DFT results

Within HSE06, Fr₂AuCl₅ (P4/mmm) (remark: doubtful: it relaxed to a cell whose proportions differ from the given one's by over 8%) is found to have a K0 of 9 GPa.

MgPb₃Sn₂Te₆ (C2/m) (at 4 GPa) was studied in HSE06, where its mean atomic volume equals 30.0 Å^3/atom.

Within r2SCAN, Zr₃Nb₃N₄ (R32) (on the lattice of Zr3Mo3N4) is found to have a ρph(300 K) in the ab plane of 88.50 micro-ohm cm, a 300 K lattice-scattering resistivity along c of 124.4 micro-ohm cm, an EPC constant λ of 0.764 and an electronic mean free path ℓ at 300 K of 1.933 nm.

Within r2SCAN, TaW₄ (P-1) is found to have a mean atomic volume of 16.2 Å^3/atom.

Within HISS, Ru₃Co₂Al₅ (P4/mmm) is found to have a mean atomic volume of 12.3 Å^3/atom.

Within LDA+SOC, TaV (P4/nmm) (2 + 2 superlattice) is found to have a computed energy band gap of 0.00 eV.

Within rVV10, Mo₂S₃Te (Pm) is found to have an effective mass of electrons of 0.72 mₑ.

Within PET-MAD-S 1.6 (machine-learned potential), K₂GeCl₆ (I4/m) (+4.5% shear strain between [100] and [001]) is found to have an E_strained − E_unstrained of 1.841 meV per atom and a shear stress of 0.496 GPa.

Within PET-MAD-S 1.6 (machine-learned potential), In₅GaP₄As₂ (P3m1) is found to have a K0 of 63 GPa.

Within rVV10, AlAsSiSe (P3m1) (+2% uniaxial strain along [11-20], other dimensions held) (remark: without LO-TO splitting) is found to have a highest phonon wavenumber at q = 0 (without LO–TO splitting) of 472 cm^-1.

Hf2SnS4Se2 (Cm) was studied in HSE06+D3(BJ) (remark: without LO-TO splitting), where its highest phonon wavenumber at q = 0 (without LO–TO splitting) equals 334 cm^-1.

Li₂Nb₂Se₃S (P3m1) was studied in LDA (remark: doubtful), where its static dielectric constant κ equals 15.9.

Within PBEsol, CrRh₄ (I4/m) (-0.5% uniaxial strain along [100]) (remark: without LO-TO splitting) is found to have a highest phonon wavenumber at q = 0 (without LO–TO splitting) of 236 cm^-1.

Ir₂Si₃ (P6₃/mmc) was studied in PET-OMat-S (machine-learned potential), where its lowest ω_opt(Γ) (< 0 if imaginary) equals 54.95 cm^-1.

Within PBEsol, Li₃H₃I₂ClBr₃ (Cm) is found to have a lowest ω_opt(Γ) (< 0 if imaginary) of 26.54 cm^-1, a relative permittivity εr (electronic contribution, averaged over directions) of 3.237 and a n_avg (long-wavelength limit, mean over directions) of 1.799.

Within r2SCAN, Ga4P3Bi (R3m) is found to have a volumetric mass density of 5.275 g/cm3, a mean NN distance of 2.399 Å, a lattice constant a of 3.998 Å, a cell length c of 39.63 Å and a mean distance d_avg of the 4 nearest atoms from the Bi site of 2.636 Å.